r²SCAN+rVV10 run on Li5NSe in P-6m2 finished: mean atomic volume = 12.2 Å³ per atom
r²SCAN+rVV10 run on CsAgN2O6 in C2/m finished: ρ_calc = 4.06 g/cm^3, E_compound − E_competing phases = -2 meV/atom, cohesive energy = 3.80 eV atom⁻¹
r²SCAN+rVV10 run on lithium gold sulfide (LiAuS) in Fddd finished: G-modulus = 13 GPa, Young's modulus = 35 GPa
r²SCAN+rVV10 run on WSeS in Pnma finished: mean atomic volume = 19.8 Å³ per atom
r²SCAN+U run on lithium cobalt chloride (Li5CoCl8) in Immm finished: maximum magnetic moment on an individual atom = 2.97 μB, saturation magnetisation μ_0M_s = 0.00 T, ferromagnetic stabilization energy relative to the lowest competing magnetic order = -8 meV per magnetic atom
GGA-PBE run on Ta2WB2 in Cmmm finished: mean atomic volume = 12.3 Å³ per atom
r²SCAN run on GdUPt2 intermetallic in Amm2 finished: maximum magnetic moment on an individual atom = 7.05 μB, saturation magnetisation μ_0M_s = 0.00 T, abs(P(E_F)) = 0.0 %, ferromagnetic stabilization energy relative to the lowest competing magnetic order = -14 meV per magnetic atom
HSE run on calcium magnesium cadmium sulfide (CaMg2CdS4) in Pmn21 finished: mean atomic volume = 25.3 Å³ per atom
r²SCAN+U run on beryllium chromium oxide (BeCr2O4) in Fd-3m finished: ρ_calc = 4.74 g/cm^3; vs measured: BeCr2O4 (Pnma): density 4420 kg/m³
r²SCAN run on potassium iodide (KI2) in Cmme finished: formation enthalpy = -1.01 eV atom⁻¹
GGA-PBE run on MgSO4 in I-4 finished: ρ_calc = 1.86 g/cm^3, cohesive energy = 4.75 eV atom⁻¹; vs measured: MgSO4 (orthorhombic): density 2.93 g/cm³; MgSO4 (phase not stated): cohesive energy 2708.1 kJ/mol (enthalpy of atomisation at 298 K)
r²SCAN run on NaCaRh4 intermetallic in F-43m finished: ρ_calc = 7.67 g/cm^3, E_compound − E_competing phases = 97 meV/atom, cohesive energy = 4.28 eV atom⁻¹, electronic DOS g(E_F) = 0.82 per eV per atom
r²SCAN run on calcium platinum boride (Ca2Pt9B5) in P3m1 finished: mean atomic volume = 15.2 Å³ per atom
r²SCAN run on CdBa2O2S in R3m finished: clamped-ion permittivity ε_∞ computed with the r2SCAN functional = 4.34
r²SCAN+rVV10 run on europium indium phosphide (Eu3In2P4) in Pnnm finished: computed E_g = 0.00 eV; vs measured: band gap 0.5 eV (approximate, from Eg/2kT fit over 130-300 K, resistivity vs temperature)
r²SCAN run on KMn4As3 in P4/mmm finished: computed E_g = 0.66 eV
HSE run on NaPS3 in Cc finished: computed direct gap E_g^dir = 3.75 eV
the learned potential PET-MAD, at its own relaxed structure and not DFT's run on AcSnSbP in P4/nmm finished: mean atomic volume of the MLFF-optimized structure = 32.29 Å³ per atom, formation energy ΔE_f with structures relaxed and evaluated by a machine-learned interatomic potential = -0.732 eV atom⁻¹, ΔE_MLIP vs. competing phases (all phases MLIP-relaxed) = 129 meV/atom
r²SCAN+rVV10 run on sodium nickel sulfide (NaNi2S3) in P-3m1 finished: ρ_calc = 3.69 g/cm^3, E_compound − E_competing phases = 37 meV/atom, cohesive energy = 4.02 eV atom⁻¹
r²SCAN run on alpha-Ga4GeO8 in C2/m finished: ρ_calc = 5.65 g/cm^3, E_compound − E_competing phases = 1 meV/atom, cohesive energy = 4.94 eV atom⁻¹
r²SCAN run on D019 SnNi3 finished: total magnetic moment per atom = 0.00 Bohr magnetons per atom
r²SCAN run on Zn(OH)2·H2O in Pc finished: ρ_calc = 3.06 g/cm^3, E_compound − E_competing phases = 37 meV/atom, cohesive energy = 3.57 eV atom⁻¹
r²SCAN+rVV10 run on Hg2As2PI in C2/c finished: total magnetic moment per atom = 0.00 Bohr magnetons per atom
r²SCAN run on lutetium copper selenide (LuCuSe2) in P3m1 finished: mean atomic volume = 22.2 Å³ per atom